DFT results

Q: What does PET-MAD-S 1.6 (machine-learned potential) give for cubic SnPb3S4 [No. 221]?
A: The volume is 26.3 Å³/atom.

Q: What does HSE03 give for rhombohedral CrCoH6 [No. 148]?
A: The largest spin moment on one atom is 3.098 μB and the median energy of the optical transitions is 3.540 eV.

Task: estimate the DFT (PBEsol) result for monoclinic MnCr2TiO8 [No. 8].
Answer: volume 11.0 Å³/atom

Task: estimate the HSE06 hybrid DFT result for hexagonal platinum(II) oxide (PtO) [No. 186].
Answer: density of states within about 0.2 eV of the Fermi level 0.489 states/eV per atom

Task: estimate the RPA@r2SCAN result for trigonal silver thiogallate (AgGaS2) [No. 156].
Answer: formation energy -0.58 eV/atom
Experimentally, AgGaS2 (I-42d) has a formation enthalpy of -302.8 kJ/mol (298 K, EMF).

Task: estimate the SCAN result for tetragonal CuRuW2 [No. 123].
Answer: formation energy 0.19 eV/atom

Q: What does rVV10 give for orthorhombic C2H6Cl5SeTa [No. 36] (biaxially strained by +2% in the (001) plane) (remark: doubtful)?
A: The electron effective mass is 4.65 m_e.

Q: What does DFT-LDA give for C4Br4S3 [P-1] (remark: doubtful)?
A: The hole mass (harmonic mean over directions) is 3.820 m_e.

Q: What does DFT-LDA give for tetragonal Ga6PdBa [No. 123] (biaxially strained by +1% in the (001) plane)?
A: The theoretical band gap is 0.00 eV.

Q: What does DFT (PBEsol) give for tetragonal vanadium monosulfide (VS) [No. 109]?
A: The bulk modulus is 187 GPa.

Task: estimate the MACE-MPA-0 (machine-learned potential) result for cubic InFe2U [No. 225].
Answer: formation energy 0.14 eV/atom

Task: estimate the r2SCAN meta-GGA result for SrCu3Ge4O12 [Im-3].
Answer: lattice constant a 7.273 Å, density 6.569 g/cm³, mean distance to the nearest neighbour 1.957 Å, shortest distance from Sr to its first shell of neighbours 2.592 Å and longest distance from Sr to its first shell of neighbours 2.592 Å